Crystal, Symmetry, Case, Method, Remark, Result, experimental value
vacancy-ordered double perovskite Cs2SnBr6, No. 225, -, "PBEsol, harmonic", -, "lowest Γ-point optical phonon frequency (PBEsol, negative if imaginary) 30 1/cm; PBEsol maximum zone-center phonon frequency without the nonanalytic term 206 1/cm; lowest cell-doubling zone-boundary phonon frequency from PBEsol (imaginary frequencies given as negative) 21 1/cm; PBEsol minimum phonon frequency ω_min (negative if imaginary, otherwise set to 0) 0 1/cm; ω_max (PBEsol phonons) 224 1/cm; average phonon frequency (PBEsol) 87 1/cm", "highest zone-centre phonon = 222 cm⁻¹ (298 K, nu3 (t1u) mode)"
monoclinic Cu3Mg2TaO6 (copper magnesium tantalum oxide), No. 12, -, hybrid DFT (HSE06), -, theoretical minimum direct energy gap 3.06 eV, -
HO-Si-CH2-Si-PH2 dimer structure, -, -, DFT-PBE, -, steric and strain contribution to the energy 0.58 eV per dimer, -
triclinic CaCeBi2O6 (calcium cerium bismuth oxide), No. 2, "element: O, temperature: 1200, vacancies: 2", "PET-OMat corrected by r2SCAN, by classical dynamics", the mean slope of a curved Arrhenius plot, activation energy of oxygen self-diffusion with 2% vacancies on the oxygen sublattice from molecular dynamics with a DFT-corrected interatomic potential 1.89 eV, -
orthorhombic CsGaH2 (cesium gallium hydride), No. 62, -, DFT (r2SCAN), -, V/N 22.5 Å³/atom, -
tetragonal ZrAsP, No. 129, -, DFT (LDA), -, theoretical density 6.43 g/cm3; density of states at the Fermi level 0.40 per eV per atom, -
tetragonal BaCrO4 (barium chromium oxide), No. 121, "(001)-oriented surface, spin-restricted", r2SCAN+rVV10, -, surface energy per unit area 0.47 J/m^2, -
tetragonal CsNi2Si2 (cesium nickel silicide), No. 139, -, DFT-PBE, -, net magnetic moment μ 0.00 μ_B/atom, -
F-Si-O-Si(O)(O)-NH2 dimer structure at an applied strain of −1%, -, -, "VASP (PBE, half hole)", -, N 1s CLS 0.75 eV; Si 2p core-level shift of the left atom 2.15 eV, -
cubic YIn3Te4 (yttrium indium telluride), No. 221, -, r2SCAN+rVV10, -, V/N 30.7 Å³/atom, -
monoclinic Ac2C2Te, No. 12, -, r2SCAN+rVV10, -, net magnetic moment μ 0.00 μ_B/atom, -
hexagonal CuS, -, (21-30)-oriented surface, DFT (r2SCAN), -, surface energy per unit area 0.52 J/m^2, -